Relaxed structures from a DFT study of an N dangling bond (backed by two Si) near the interface of Si3N4 on the polar faces of GaN

They can include metastable forms and reference structures, such as a clean host or a free molecule. Learned potentials proposed many of the starting structures, and made any amorphous part.

A reaction's end (Ga75H22N146Si50, net moment 1 μB), relaxed in HSE06:
293
Lattice="11.4786 0 0 -0.4415 11.4701 0 -0.2932 -0.2245 23.9293" pbc="T T T"
H 7.248 10.3 0.026
N 10.163 1.232 0.447
N 0.031 6.631 0.541
N 9.185 4.406 0.686
N 6.996 1.966 0.818
N 3.841 2.715 0.839
N 0.764 3.567 0.836
N 6.133 4.982 0.763
N 2.168 8.859 0.84
N 10.54 9.637 0.793
N 4.306 11.089 0.779
N 1.687 0.433 0.862
N 3.057 5.778 0.886
N 8.307 7.359 0.931
N 5.267 8.079 0.902
N 7.419 10.403 1.013
Ga 8.741 2.501 1.255
Ga 9.233 10.973 1.322
Ga 0.405 1.682 1.363
Ga 5.693 3.174 1.411
Ga 10.953 4.876 1.416
Ga 4.755 6.262 1.419
Ga 1.782 7.031 1.369
Ga 10.136 7.841 1.354
Ga 0.842 10.184 1.397
Ga 6.531 0.271 1.452
Ga 3.378 0.903 1.456
Ga 2.584 4.084 1.468
Ga 7.847 5.563 1.459
Ga 3.918 9.339 1.497
Ga 7.001 8.615 1.566
N 0.356 1.744 3.341
N 8.799 2.506 3.273
N 10.969 4.834 3.338
N 10.108 7.847 3.316
N 9.221 10.939 3.302
N 6.535 0.196 3.405
N 3.478 0.949 3.407
N 5.655 3.262 3.372
N 2.571 4.001 3.41
N 7.877 5.55 3.38
N 4.818 6.317 3.389
N 1.692 7.091 3.355
N 3.911 9.365 3.416
N 0.816 10.124 3.369
N 7.005 8.613 3.469
Ga 1.684 0.453 3.987
Ga 10.093 1.238 3.995
Ga 7.014 1.997 3.958
Ga 3.903 2.735 4.03
Ga 0.803 3.511 4
Ga 9.213 4.269 3.983
Ga 6.105 5.03 4.023
Ga 3.026 5.807 3.981
Ga -0.051 6.602 4.019
Ga 8.353 7.335 4.02
Ga 2.123 8.862 4.025
Ga 10.531 9.648 3.98
Ga 7.458 10.428 4.011
Ga 5.231 8.084 4.061
Ga 4.346 11.158 4.06
N 7.009 1.987 5.932
N 9.217 4.276 5.935
N 3.024 5.805 5.948
N 10.529 9.648 5.94
N 1.689 0.458 5.962
N 10.094 1.224 5.959
N 3.904 2.743 5.98
N 0.81 3.511 5.956
N 6.117 5.033 5.965
N -0.065 6.583 5.965
N 8.345 7.344 5.961
N 5.229 8.096 5.995
N 2.132 8.875 5.973
N 7.456 10.414 5.963
N 4.345 11.159 6.003
Ga 6.562 0.209 6.601
Ga 3.448 0.965 6.623
Ga 0.381 1.732 6.624
Ga 8.764 2.493 6.587
Ga 5.675 3.244 6.593
Ga 2.579 4.024 6.6
Ga 10.981 4.789 6.593
Ga 7.886 5.553 6.567
Ga 4.785 6.299 6.601
Ga 1.714 7.085 6.595
Ga 10.104 7.878 6.604
Ga 7.006 8.625 6.58
Ga 3.896 9.371 6.615
Ga 0.81 10.152 6.621
Ga 9.217 10.912 6.613
N 8.761 2.498 8.54
N 5.67 3.237 8.545
N 10.994 4.791 8.545
N 7.882 5.565 8.505
N 4.79 6.288 8.549
N 1.719 7.088 8.537
N 6.999 8.627 8.524
N 6.55 0.195 8.563
N 3.448 0.966 8.578
N 0.39 1.728 8.597
N 2.58 4.019 8.558
N 10.11 7.904 8.553
N 3.894 9.356 8.555
N 0.818 10.147 8.592
N 9.216 10.909 8.575
Ga 9.207 4.3 9.131
Ga -0.052 6.601 9.14
Ga 8.336 7.354 9.124
Ga 5.236 8.081 9.143
Ga 10.088 1.228 9.196
Ga 6.995 1.979 9.191
Ga 3.9 2.75 9.216
Ga 0.836 3.514 9.239
Ga 6.13 5.017 9.159
Ga 3.015 5.8 9.201
Ga 2.135 8.859 9.223
Ga 7.445 10.397 9.192
Ga 4.322 11.141 9.179
Ga 1.709 0.442 9.281
Ga 10.548 9.679 9.286
N 8.346 7.376 11.039
N 10.065 1.243 11.136
N 9.203 4.339 11.056
N 6.145 4.982 11.111
N 3.008 5.803 11.147
N -0.057 6.635 11.059
N 5.249 8.044 11.081
N 4.283 11.09 11.115
N 6.996 1.961 11.159
N 3.899 2.756 11.171
N 0.832 3.527 11.235
N 2.148 8.832 11.181
N 7.431 10.393 11.163
N 1.719 0.425 11.26
N 10.556 9.741 11.32
Ga 10.967 4.867 11.65
Ga 6.479 0.157 11.72
Ga 8.776 2.564 11.702
Ga 7.874 5.621 11.717
Ga 4.801 6.248 11.708
Ga 10.093 7.895 11.735
Ga 7 8.584 11.708
Ga 3.933 9.279 11.75
Ga 0.356 1.711 11.845
Ga 5.668 3.215 11.778
Ga 1.677 7.052 11.819
Ga 3.492 0.961 11.861
Ga 2.608 4.051 11.921
Ga 9.13 11 11.864
Ga 0.931 10.104 12.008
H 3.741 1.11 13.444
H 0.216 1.516 13.388
N 6.11 0.01 13.555
N 8.951 2.949 13.556
N 10.809 5.196 13.583
N 8.093 5.769 13.632
N 5.02 6.09 13.604
N 9.996 7.811 13.632
N 6.984 8.27 13.598
N 1.4 7.13 13.742
N 4.059 8.671 13.745
N 2.95 4.275 13.799
N 9.029 -0.004 13.941
N 5.575 3.126 13.875
H -0.006 4.532 14.007
N 1.567 9.812 13.963
H 6.542 3.383 14.102
Si 9.17 4.571 14.073
H 4.267 9.604 14.129
Si 8.402 7.409 14.153
Si 5.496 7.599 14.197
Si -0.217 6.833 14.266
Si 4.55 4.641 14.359
H 0.468 2.644 14.464
Si 2.384 8.335 14.484
H 9.325 10.97 14.49
Si 5.612 1.335 14.589
Si 6.963 11.177 14.625
Si 8.845 1.712 14.716
N 0.568 3.39 15.155
N 7.266 1.37 15.289
Si 2.184 3.909 15.273
Si 0.901 10.593 15.259
N 1.527 0.798 15.515
N 9.249 4.342 15.738
N 10.677 10.643 15.682
N 3.371 2.738 15.849
N 4.662 0.461 15.905
N 10.109 1.835 15.911
N 5.694 7.642 15.908
N 8.468 7.852 15.859
N 6.59 10.17 15.929
N -0.391 6.785 16.016
N 4.677 4.836 16.089
Si 10.636 3.454 16.172
N 2.806 8.037 16.173
Si -0.094 0.8 16.286
Si 3.027 1.176 16.284
H 7.055 4.101 16.367
H 9.104 5.132 16.35
N 1.941 5.252 16.405
Si 7.037 8.584 16.44
Si 9.805 7.58 16.901
Si 4.377 7.924 16.902
N 1.29 10.021 16.898
Si 5.274 10.862 16.92
Si 4.53 3.342 16.987
H 6.395 2.037 17.077
Si 3.431 5.394 17.21
Si 0.488 5.748 17.158
Si -0.361 10.193 17.302
N 4.247 9.573 17.524
N 11.075 4.207 17.618
Si 2.513 9.159 17.601
N 5.665 2.335 17.728
N 2.59 1.354 17.928
H 6.807 6.057 17.852
N 10.302 8.91 17.94
N -0.141 0.309 18.007
N 9.402 6.427 18.091
N 4.058 6.697 18.105
N 6.843 0.116 18.178
N 3.494 4.002 18.207
N 7.084 8.765 18.154
H 2.038 0.615 18.335
N 0.603 6.745 18.589
H 8.74 2.14 18.685
Si 7.931 5.989 18.801
Si 2.676 2.724 18.943
Si 7.367 10.358 18.88
N 9.653 2.205 19.123
Si 10.065 3.886 19.052
Si 5.896 1.269 19.159
N 8.358 4.424 19.342
N 2.112 8.842 19.336
Si 10.367 0.681 19.423
Si 10.569 6.51 19.378
N 8.978 10.67 19.5
Si 10.108 9.294 19.639
Si 6.504 8.12 19.719
Si 4.277 6.273 19.825
Si 1.604 7.262 19.938
N 4.979 -0.076 19.959
N 1.306 3.027 19.972
N 3.822 2.285 20.121
N 10.933 4.975 20.078
N 5.428 4.898 20.179
N 2.564 5.858 20.272
N 7.5 6.856 20.252
N 9.896 7.771 20.319
N 4.897 7.92 20.271
N 6.641 9.749 20.319
N 6.4 2.475 20.366
Si 7.112 4.042 20.439
N 2.141 0.315 20.507
Si 1.128 4.655 20.614
N -0.025 9.886 20.587
Si 1.721 10.059 20.577
Si 3.774 0.725 20.804
Si 4.899 3.359 20.759
Si 4.784 9.734 20.804
N 10.993 0.932 21.141
Si 1.134 1.598 21.056
H -0.382 10.699 21.103
N 0.696 7.359 21.549
Si 8.693 7.369 21.471
H 0.15 8.218 21.499
N 3.142 9.883 21.671
Si 7.264 10.087 21.916
N 8.373 0.274 22.155
N 7.365 4.298 22.176
N 0.774 4.826 22.323
N 8.201 8.738 22.324
N 4.52 3.627 22.416
N 9.546 6.022 22.363
N 5.533 10.142 22.402
H 7.571 0.817 22.49
N 4.075 0.933 22.478
Si 9.81 1.253 22.508
N 1.677 2.299 22.541
N 10.123 3.028 22.527
H 5.49 6.112 22.564
Si -0.167 6.231 22.644
Si 8.971 4.392 22.84
Si 5.788 4.716 22.942
Si 3.429 2.401 23.048
Si 0.38 3.349 23.044
Si 4.055 10.824 22.958
H 1.93 8.636 23.749
H 10.178 9.397 23.704
H 5.014 7.909 23.814
H 7.964 7.294 23.852
